Compound; Case; Theory; Remark; Result
amorphous multicomponent oxide with In, Ga and Zn cations in a mole ratio of 4:1:1; "O atom (bonded to 2 In and 1 Ga; 3.25 Å from the defect) at an O vacancy (charge +2; the missing O was bonded to 4 In; nearest metals In at 2.2 Å, In at 2.2 Å, In at 2.7 Å, In at 3.4 Å and In at 3.7 Å)"; DFT (r2SCAN); "not checked against measurements; a learned potential made the glass; includes a lasting rearrangement of the glass; without the cell's charged background, about 0.2 eV higher per unit of positive charge; with the core hole its sign may differ"; "O 1s binding energy shift in the initial-state approximation, relative to the O mean in the pristine film -0.35 eV; initial-state ΔBE(O 1s) vs. the same atom without the defect -0.51 eV"
free-standing θ-Al2O3(100) slab (C2/m) with 6 cation layers; 2 HCl adsorbed per side per 33 Å², (2×1) surface unit cell, indices of the 11.8 × 2.9 × 5.6 Å bulk cell; one-shot HSE06 on r2SCAN+rVV10 orbitals and geometries; not checked against measurements; "specific surface energy (mean of both faces, relative to the crystal and free HCl at 0 K) 0.35 J m-2; excess energy over the bulk corundum-type α phase (space group R-3c) and isolated HCl at 0 K 104.7 meV per cation; energy of the crystal that it was cut from relative to the bulk α (corundum, R-3c) phase 45.1 meV per cation; ΔE per adsorbed HCl with respect to the clean film (negative when adsorption is favored) -0.330 eV"